Within vdW-DF-C09, orthorhombic TiSi2O6 (C222, #21) (at 4 GPa) is found to have a calculated minimum direct energy gap of 4.451 eV.